With RPBE//rev-vdW-DF2, we obtain for the reaction HI* → H* + I* on Ru(0001) precovered with 1.3 PhEt per nm² (1.59 nm² cell, PhEt: ethylbenzene) (remark: not checked against measurements) an energy of reaction with all species adsorbed separately of -2.19 eV.

Calculations on the aqueous cleavage of the Si-Si bond of SiH-Si at a corner of a ten-atom cage cut from silicon and capped with H, as on a (111) face (a cluster model of silicon) by acid hydrolysis with H3O⁺ (3 further explicit waters, etchant at 1 mol/L, direct path with no adduct) with ωB97M-V/C-PCM//B3LYP-D4 (remark: this method missed its lab check; probably too high, as the hydronium must stay beside the bond) yield a Gibbs free energy barrier at 25 °C (largest rise from the reactants or any preceding minimum) of 204.3 kJ mol⁻¹ and a base-10 logarithm of the per-bond Eyring rate in s⁻¹ at 25 °C and an etchant concentration of 1 mol L⁻¹ of -23.0.

With DFT-r2SCAN, we obtain for Re on Si's site in TiSi2 (Cmcm) (the lowest of the inequivalent sites) (remark: not checked against measurements) a defect formation energy of dissolved Re, chemical potentials fixed by bulk Re and bulk Si of 1.27 eV.

Calculations on H loss from adsorbed SiHCl3 to give SiCl3* and H* on the Ni/Si termination of NiSi(111) after preadsorption of 1.7 CH2CHCH2/nm² (1.16 nm² cell) with r2SCAN+rVV10//rev-vdW-DF2 (remark: the same calculation in rev-vdW-DF2 missed its lab check on clean surfaces' barriers; any barrier to entering the layer is left out) yield a transition-state level on the energy profile, with the gas-phase reactant as zero of -0.34 eV.